We ran r2SCAN meta-GGA on rhombohedral AuCoS2 (space group R-3m) and found that its m_h* (harmonic average over directions) is 0.765 mₑ.
We ran r²SCAN+D3(BJ) on monoclinic SrAgBiSe3 (space group P21/m) and found that its m_h* (harmonic average over directions) is 0.823 mₑ.
We ran WC on NaAlSnPbO6 (space group R3) and found that its m_h* (harmonic average over directions) is 3.101 mₑ.
When a sheet of BiSbSe3 (space group Pmn21) (1 layer) is calculated with SG4 (remark: doubtful), the m_h* (harmonic average over directions) is 0.575 mₑ.
We ran HSE12 on cubic Be6NiO8 (space group Fm-3m) and found that its m_h* (harmonic average over directions) is 1.272 mₑ, its arithmetic mean of the Voigt and Reuss shear moduli is 144.0 GPa, its Young's modulus (Voigt–Reuss–Hill average) is 358.9 GPa, its elastic tensor component C11 is 322.7 GPa, its elastic tensor component C12 is 191.7 GPa and its elastic tensor component C44 is 242.2 GPa.
We ran DFT-LDA on monoclinic MgCd3S2Te2 (space group Cm) (remark: doubtful) and found that its m_h* (harmonic average over directions) is 0.243 mₑ.
We ran DFT (PBEsol) on BaMo2F8 (space group Immm) (remark: not the ground state; doubtful) and found that its m_h* (harmonic average over directions) is 2.641 mₑ.
We ran rVV10 on an atomically thin sheet of monoclinic Bi2Sb4SeTe8 (space group C2/m) (1 layer thick) and found that its m_h* (harmonic average over directions) is 0.479 mₑ.
When BeZnGe2As4 (space group I-4) is calculated with DFT (PBEsol), the m_h* (harmonic average over directions) is 0.123 mₑ, the arithmetic mean of the Voigt and Reuss shear moduli is 45.98 GPa, the Young's modulus (Voigt–Reuss–Hill average) is 113.7 GPa, the elastic tensor component C11 is 114.3 GPa, the elastic tensor component C12 is 50.90 GPa and the elastic tensor component C13 is 49.97 GPa.
We ran r²SCAN+D4 on rhombohedral SrTl2O2 (space group R-3m) and found that its m_h* (harmonic average over directions) is 0.691 mₑ.
When gamma-H4NBr (space group P4/nmm) is calculated with DFT-LDA, the m_h* (harmonic average over directions) is 1.520 mₑ.
We ran r2SCAN meta-GGA on monoclinic Na4Lu4Se5S3 (space group Cm) and found that its m_h* (harmonic average over directions) is 0.455 mₑ and its ΔE_mix vs. R-3m NaLuSe2 and R-3m NaLuS2 is 9.112 meV/atom.
When B4PAs2Sb (space group R3m) is calculated with DFT-LDA, the m_h* (harmonic average over directions) is 0.290 mₑ.
When a sheet of InTe (space group R-3m) (1 layer) is calculated with optB86b-vdW, the m_h* (harmonic average over directions) is 3.006 mₑ.
We ran v2-sregTM on an atomically thin sheet of triclinic AgBSe2 (space group P-1) (2 layers thick) and found that its m_h* (harmonic average over directions) is 1.847 mₑ.
We ran HLE17 on monoclinic SrAgO2 (space group C2/m) (remark: doubtful) and found that its m_h* (harmonic average over directions) is 0.846 mₑ.
When monoclinic In5GaSe3S3 (space group Cm) is calculated with r²SCAN+D3(BJ)-ATM, the m_h* (harmonic average over directions) is 0.318 mₑ.
We ran HSE06 hybrid DFT on tetragonal MgCdHg2S4 (space group I-42m) and found that its m_h* (harmonic average over directions) is 0.371 mₑ.
When rhombohedral Na4In3RhSe8 (space group R-3m) is calculated with DFT (PBEsol) (remark: doubtful), the m_h* (harmonic average over directions) is 0.907 mₑ.
We ran TASK on tetragonal PH4Br (phosphonium bromide) (space group P4/nmm) and found that its m_h* (harmonic average over directions) is 2.495 mₑ.
We ran vdW-DF2 on In3BiSb2S6 (space group Cm) and found that its m_h* (harmonic average over directions) is 0.677 mₑ and its ΔE_mix vs. R3m InBiS2 and R3m InSbS2 is -2.594 meV/atom.
We ran r2SCAN meta-GGA on monoclinic Ga5Al2N5P2 (space group Cm) and found that its m_h* (harmonic average over directions) is 0.430 mₑ.
We ran r2SCAN meta-GGA on triclinic Rb2AlGaSe3S (space group P1) and found that its m_h* (harmonic average over directions) is 1.437 mₑ, its arithmetic mean of the Voigt and Reuss shear moduli is 7.83 GPa, its Young's modulus (Voigt–Reuss–Hill average) is 20.17 GPa, its ΔE_mix vs. P1 Rb2Al2Se3S and P1 Rb2Ga2Se3S is 1.850 meV/atom, its Poisson's ratio (Voigt–Reuss–Hill average) is 0.288 and its longitudinal wave speed c_L in a polycrystal is 2.719 km s⁻¹.
When triclinic BiSb5Se4S2Te3 (space group P1) is calculated with r²SCAN+D3(BJ), the m_h* (harmonic average over directions) is 0.465 mₑ and the ΔE_mix vs. P-1 Bi6Se4S2Te3 and P-1 Sb6Se4S2Te3 is -0.497 meV/atom.